Calculated properties

Cs2SiSe3 [C2/m]; HSE06 hybrid DFT; calculated bandgap: 3.16 eV